formula; case; theory; remark; result
low quartz (SiO2); hydrogen in an interstitial position paired with interstitial oxygen, charge 0, spin 1/2, about C1 symmetry, nucleus: O with 2 Si at 1.64 to 1.68 Å, 2.08 Å from the atom with the most spin; DD-PBE0 on HSE06 geometries; -; "¹⁷O Fermi contact term -38.2 MHz; b(¹⁷O) in A∥ = a + 2b -40.0 MHz; quadrupolar coupling constant χ of oxygen-17 4.12 MHz; Voronoi spin population of the atom 0.214 electrons"
baddeleyite-type HfO2; hydrogen in an interstitial position paired with nitrogen in an interstitial position, charge +1, spin 1/2, about C1 symmetry, nucleus: O with 1 N at 1.35 Å and 3 Hf at 2.17 to 2.33 Å, 1.35 Å from the atom with the most spin; hybrid DFT (HSE06); this charge is never the stable one; "¹⁷O Fermi contact term -20.5 MHz; b(¹⁷O) in A∥ = a + 2b -33.1 MHz; quadrupolar coupling constant χ of oxygen-17 -11.1 MHz; quadrupole asymmetry parameter 0.33; Voronoi spin population of the atom 0.171 electrons; N_s↑ − N_s↓ in the atom's PAW sphere 0.003 electrons"